{"formula": "the gas-phase dissociative ionization e⁻ + tBuCHO → tBu + HCO⁺ + 2 e⁻", "case": "parent molecule: 2,2-dimethylpropanal", "xc": "r2SCAN-D4//ωB97X-D3(BJ)", "reaction threshold energy from thermochemistry at 0 K [eV]": 11.51}
{"formula": "electron-attachment-induced fragmentation of vapor-phase Ga(O)H into GaH⁻ and neutral O", "xc": "CCSD(T)//ωB97X-D3(BJ)", "remark": "not checked against measurements", "reaction threshold energy from thermochemistry at 0 K [eV]": 4.30}
{"formula": "gas-phase dissociative electron attachment e⁻ + MgCp(NHMe) → Mg(NHMe)⁻ + Cp", "xc": "r2SCAN-D4//ωB97X-D3(BJ)", "remark": "not checked against measurements", "reaction threshold energy from thermochemistry at 0 K [eV]": 2.44}
{"formula": "gas-phase dissociative electron attachment e⁻ + AsPhCl2 → AsPhCl + Cl⁻", "xc": "PBE0-D3(BJ)//ωB97X-D3(BJ)", "remark": "not checked against measurements", "reaction threshold energy from thermochemistry at 0 K [eV]": -0.35}
{"formula": "gas-phase electron-impact dissociative ionization Si2H5 + e⁻ → H⁺ + SiH3SiH + 2e⁻", "xc": "PBE0-D3(BJ)//ωB97X-D3(BJ)", "remark": "not checked against measurements", "reaction threshold energy from thermochemistry at 0 K [eV]": 16.74}
{"formula": "the gas-phase dissociative ionization e⁻ + WO(NMe2)2 → W(NMe2)2 + O⁺ + 2 e⁻", "xc": "r2SCAN-D4//ωB97X-D3(BJ)", "remark": "not checked against measurements; a ground state's spin is unsure", "reaction threshold energy from thermochemistry at 0 K [eV]": 21.97}
{"formula": "electron-attachment-induced fragmentation of vapor-phase NbCl3 into NbCl2⁻ and neutral Cl", "xc": "ωB97M-V//ωB97X-D3(BJ)", "remark": "not checked against measurements; a ground state's spin is unsure", "reaction threshold energy from thermochemistry at 0 K [eV]": 2.85}
{"formula": "reaction RhH(CO)2(g) + e⁻ → RhH(CO)(g) + CO⁺(g) + 2e⁻", "xc": "r2SCAN-D4//ωB97X-D3(BJ)", "remark": "not checked against measurements", "reaction threshold energy from thermochemistry at 0 K [eV]": 15.71}